Simulation summary

Q: What does r2SCAN ΔSCF on r2SCAN+rVV10 geometries give for an F atom (bonded to 2 Hf of the surface) of reacted MoF6 (split into F4Mo (on Hf and O) and 2 × F (on Hf)) on clean m-HfO2(001) (at a coverage of 0.95/nm²) (remark: its lab check passed, but had no case like this; the surface is metastable, as it has a lower form; other products may be lower)?
A: The F 1s binding energy (referenced to the vacuum level of the adsorbate-free surface, calibrated to one measured line) is 690.24 eV.